Simulation summary

formula  symmetry  system  method  theoretical band gap [eV]
Cu6Ni(100) surface  C2/m, no. 12  film thickness 8.4 Å  LDA  0.0
WGe2  I4/mmm  (001) surface, 16.4 Å film  PW91  0.0